Calculated properties

## Sn3RhIr2Mn3Ti3 [Imm2]
RPA@r2SCAN results
energy of mixing from TiMnRhSn and TiMnIrSn in the F-43m structure: -12.72 meV/atom

## Ag3CuGe2Se2Te4 [P1]
PBEsol results
shear modulus (Hill average): 15.06 GPa
Young's modulus (Hill average): 41.23 GPa
highest zone-centre vibration of the computed cell: 235.2 cm⁻¹
energy of mixing from Ag2GeSeTe2 and Cu2GeSeTe2 in the Cmc21 structure: 2.563 meV/atom
Poisson's ratio (Hill average): 0.369
longitudinal speed of sound in a polycrystal: 3.452 km/s

## ZnPd2Ni [Fm-3m], at the lattice parameters of NiAu2Zn
HSE06 results
net magnetic moment: 0.27 μB per atom

## NiTi2 [I4/mmm], (001) in-plane biaxial strain of -1.2%
PBEsol results
lowest optical phonon at the zone centre (negative if imaginary): 183.0 cm⁻¹

## WPbRaO6 [P312]
LDA results
mean electronic relative permittivity: 4.899
long-wavelength refractive index (mean over directions): 2.213

## ZnAg3 [P6_3/mmc]
optPBE-vdW results
volume: 17.3 Å³ per atom

## hexagonal close-packed aluminum, uniaxial strain ε = +0.8% along [0001]
r2SCAN results
remark: without LO-TO splitting
highest zone-center phonon frequency: 329 cm⁻¹

## SnPb2MgS4 [P2/m]
HSE06 results
calculated band gap: 0.19 eV

## TlSrBaRbI6 [R3]
PBEsol results
mean electron effective mass: 1.06 electron masses

## Zn4CdSeTe4 [R3m], under biaxial strain of +2.4% in the (10-10) plane, other dimensions fixed
PBEsol results
energy relative to the unstrained cell: 11.17 meV/atom
mean in-plane stress, positive in tension: 2.526 GPa

## Mn2Mo [Fmmm]
r2SCAN results
remark: doubtful
calculated band gap: 0.00 eV

## AlGa3Se4 [C2]
r2SCAN+D4 results
remark: doubtful
hole mass (harmonic mean over directions): 0.626 m_e

## Au2LaSrP2 [P-3m1]
r2SCAN results
lowest optical phonon at the zone centre (negative if imaginary): 65.41 cm⁻¹

## CdLiKTe2 [P3m1]
r2SCAN results
density: 4.274 g/cm³
mean distance to the nearest neighbour: 2.954 Å
lattice constant a: 4.694 Å
lattice constant c: 8.420 Å
mean distance from the Te site to its 4 nearest neighbours: 2.879 Å

## YFrSe2 [R-3m], uniaxial strain ε = +1.6% along [11-20]
r2SCAN results
calculated smallest direct gap: 2.644 eV

## HgZn3Se2STe [Pm]
r2SCAN results
mean electron effective mass: 0.10 electron masses

## Cd2Zn4S5Se [R3m]
HSE06 results
volume: 22.3 Å³ per atom

## Ca6Mg2O [Fm-3m]
PBEsol results
formation energy: -0.67 eV per atom

## GaAlMn2LaC [P4mm]
MS-PBEl results
density of states within about 0.2 eV of the Fermi level: 0.475 states/eV per atom
spin polarisation near the Fermi level: -11.69 %
largest spin moment on one atom: 1.322 μB

## PtTa [P4/mmm]
HISS results
volume: 15.9 Å³ per atom

## ordered Mg0.75Zn0.25Se [I-42m]
AK13 results
mean electronic relative permittivity: 4.042
long-wavelength refractive index (mean over directions): 2.010
birefringence (extraordinary less ordinary index): 0.001

## Zn3Pd2Ti [P4mm]
mBEEF results
remark: doubtful: it includes the strain energy of another functional's geometry
formation energy: -0.45 eV per atom

## NbIrP [P-62m]
PET-MAD-S 1.6 (machine-learned potential) results
shear modulus (Hill average): 102.9 GPa
Young's modulus (Hill average): 270.9 GPa
elastic constant C11: 450.5 GPa
elastic constant C12: 197.2 GPa
elastic constant C13: 168.9 GPa
elastic constant C33: 299.3 GPa

## YAgSSe [Cmm2], +2.25% uniaxial strain along [010], other dimensions held
PBEsol results
remark: doubtful
mean electronic relative permittivity: 8.990
long-wavelength refractive index (mean over directions): 2.998